First-principles data

formula & system & theory & nearest-neighbor Ni-P distance (charge state +2) [angstrom] & nearest-neighbor Ni-P distance (charge state +1) [angstrom] \\
\hline
B3 AlP & Ni$_{\mathrm{i}}$ defect & DFT (r2SCAN) & 2.33 & 2.31 \\